Computed values

Within DFT-r2SCAN, TiV2Nb2Cr2 in C2/m is found to have an average distance between Ti and its 2 nearest neighbours of 2.670 Å and an average distance between V and its 2 nearest neighbours of 2.441 Å.

Within DFT-r2SCAN, ordered Hf2Zr0.75Ti0.25N in C2/m is found to have an average distance between Ti and its 2 nearest neighbours of 2.139 Å and an average distance between Zr and its 2 nearest neighbours of 2.274 Å.